Simulation summary

With DFT (PBEsol), we obtain for BaMnZnF6 (No. 149) a stiffness matrix element C44 of 28.74 GPa, a maximum local spin moment of 4.341 μ_B, an isotropic Poisson ratio (VRH) of 0.358, a polycrystalline longitudinal elastic wave velocity v_l of 4.520 km s⁻¹, a polycrystalline shear wave velocity of 2.122 km s⁻¹ and a θ_D^el of 283.2 K. With MACE-MPA-0 (machine-learned potential), we obtain for Ti4AuAsO2 (No. 187) (remark: doubtful: it relaxed to a cell whose proportions differ from the given one's by over 8%) a stiffness matrix element C44 of 68.17 GPa, an isotropic Poisson ratio (VRH) of 0.375, a polycrystalline longitudinal elastic wave velocity v_l of 5.241 km s⁻¹, a polycrystalline shear wave velocity of 2.347 km s⁻¹ and a θ_D^el of 334.2 K. With MACE-MPA-0 (machine-learned potential), we obtain for MgLa2Y (No. 99) a stiffness matrix element C44 of 31.24 GPa, an isotropic Poisson ratio (VRH) of 0.264, a polycrystalline longitudinal elastic wave velocity v_l of 3.359 km s⁻¹, a polycrystalline shear wave velocity of 1.901 km s⁻¹ and a θ_D^el of 197.0 K. Calculations on BAl2P2As (P3m1) with PET-MAD-S 1.6+D3(BJ) (machine-learned potential) yield a stiffness matrix element C44 of 53.17 GPa, an isotropic Poisson ratio (VRH) of 0.241, a calculated Vickers hardness (empirical relation) of 8.697 GPa, a polycrystalline longitudinal elastic wave velocity v_l of 7.406 km s⁻¹, a polycrystalline shear wave velocity of 4.324 km s⁻¹ and a θ_D^el of 543.6 K. With DFT (PBEsol), we obtain for FeSc3N (No. 221) a stiffness matrix element C44 of 68.26 GPa, a maximum local spin moment of 2.154 μ_B, an isotropic Poisson ratio (VRH) of 0.255, a polycrystalline longitudinal elastic wave velocity v_l of 6.833 km s⁻¹, a polycrystalline shear wave velocity of 3.917 km s⁻¹ and a θ_D^el of 513.2 K. With HISS, we obtain for Sc3Pt2Zn (P4/mmm) a stiffness matrix element C44 of 68.49 GPa, an isotropic Poisson ratio (VRH) of 0.272, a polycrystalline longitudinal elastic wave velocity v_l of 4.708 km s⁻¹, a polycrystalline shear wave velocity of 2.633 km s⁻¹ and a θ_D^el of 333.0 K. With MACE-MPA-0 (machine-learned potential), we obtain for Mo8Pd (No. 139) a stiffness matrix element C44 of 71.61 GPa, an isotropic Poisson ratio (VRH) of 0.381, a polycrystalline longitudinal elastic wave velocity v_l of 5.877 km s⁻¹, a polycrystalline shear wave velocity of 2.574 km s⁻¹ and a θ_D^el of 345.6 K. Calculations on Cd2Hg4STe5 (P3m1) with Stillinger-Weber (force field) yield a stiffness matrix element C44 of 15.41 GPa, an isotropic Poisson ratio (VRH) of 0.331, a polycrystalline longitudinal elastic wave velocity v_l of 3.068 km s⁻¹, a polycrystalline shear wave velocity of 1.541 km s⁻¹ and a θ_D^el of 161.8 K. Calculations on ordered Ge0.2Si0.8C (No. 156) with PET-MAD-S 1.6 (machine-learned potential) yield a stiffness matrix element C44 of 147.0 GPa, an isotropic Poisson ratio (VRH) of 0.172, a calculated Vickers hardness (empirical relation) of 25.73 GPa, a polycrystalline longitudinal elastic wave velocity v_l of 10.62 km s⁻¹, a polycrystalline shear wave velocity of 6.684 km s⁻¹ and a θ_D^el of 995.0 K. With GAM, we obtain for NiAgGaAl (No. 216) a stiffness matrix element C44 of 83.89 GPa, an isotropically averaged Drude plasma energy of 6.968 eV, a (ρλ)_avg over directions of 10.51 10⁻¹⁶ Ω m² and an isotropic Poisson ratio (VRH) of 0.335. Calculations on TaW2NbP4 (No. 187) with PET-OMat-S (machine-learned potential) yield a stiffness matrix element C44 of 184.4 GPa, an isotropic Poisson ratio (VRH) of 0.234, a polycrystalline longitudinal elastic wave velocity v_l of 6.085 km s⁻¹, a polycrystalline shear wave velocity of 3.588 km s⁻¹ and a θ_D^el of 477.3 K. With DFT (PBEsol), we obtain for YAgCuIn (No. 216) a stiffness matrix element C44 of 43.27 GPa, an isotropically averaged Drude plasma energy of 4.926 eV, a (ρλ)_avg over directions of 14.70 10⁻¹⁶ Ω m², an isotropic Poisson ratio (VRH) of 0.345, a polycrystalline longitudinal elastic wave velocity v_l of 4.082 km s⁻¹ and a polycrystalline shear wave velocity of 1.983 km s⁻¹. With MACE-MPA-0 (machine-learned potential), we obtain for ordered Mg0.2Zn0.8Te (No. 119) a stiffness matrix element C44 of 24.70 GPa, an isotropic Poisson ratio (VRH) of 0.317, a polycrystalline longitudinal elastic wave velocity v_l of 3.691 km s⁻¹, a polycrystalline shear wave velocity of 1.911 km s⁻¹ and a θ_D^el of 203.2 K. Calculations on ordered Mg0.2Zn0.8Se (No. 119) with PET-MAD-S 1.6 (machine-learned potential) yield a stiffness matrix element C44 of 35.30 GPa, an isotropic Poisson ratio (VRH) of 0.300, a polycrystalline longitudinal elastic wave velocity v_l of 4.401 km s⁻¹, a polycrystalline shear wave velocity of 2.353 km s⁻¹ and a θ_D^el of 273.6 K. Calculations on Si3Ge2Sn (No. 119) with PET-MAD-S 1.6 (machine-learned potential) yield a stiffness matrix element C44 of 51.06 GPa, an isotropic Poisson ratio (VRH) of 0.257, a calculated Vickers hardness (empirical relation) of 6.229 GPa, a polycrystalline longitudinal elastic wave velocity v_l of 5.505 km s⁻¹, a polycrystalline shear wave velocity of 3.150 km s⁻¹ and a θ_D^el of 365.4 K. Calculations on ZnSiN2 (No. 166) with PET-OMAD-S+D3(BJ) (machine-learned potential) yield a stiffness matrix element C44 of 54.90 GPa, an isotropic Poisson ratio (VRH) of 0.302, a polycrystalline longitudinal elastic wave velocity v_l of 8.389 km s⁻¹, a polycrystalline shear wave velocity of 4.464 km s⁻¹ and a θ_D^el of 732.5 K.